First-principles data

1T-hafnium disulphide [P3̄m1] by optB88-vdW → elastic constant C33 43.72 GPa, elastic constant C44 12.16 GPa, Poisson's ratio (Hill average) 0.221
RhYC [P4₂/mmc], using the YCoC cell parameters by r²SCAN → elastic constant C33 174.3 GPa, elastic constant C44 50.31 GPa, Poisson's ratio (Hill average) 0.351, longitudinal speed of sound in a polycrystal 6.249 km/s, transverse speed of sound in a polycrystal 2.994 km/s, elastic Debye temperature 404.5 K
W₃HfC₂N₂ [R3̄m] by GGA-PBEsol → elastic constant C33 409.5 GPa, elastic constant C44 138.2 GPa, Poisson's ratio (Hill average) 0.398, longitudinal speed of sound in a polycrystal 5.345 km/s, transverse speed of sound in a polycrystal 2.202 km/s, elastic Debye temperature 338.1 K
CoZr₃Hf₃Sb₂ [P6̄2m] by GGA-PBEsol → elastic constant C33 202.8 GPa, elastic constant C44 93.50 GPa, Poisson's ratio (Hill average) 0.254, longitudinal speed of sound in a polycrystal 4.805 km/s, transverse speed of sound in a polycrystal 2.758 km/s, elastic Debye temperature 334.5 K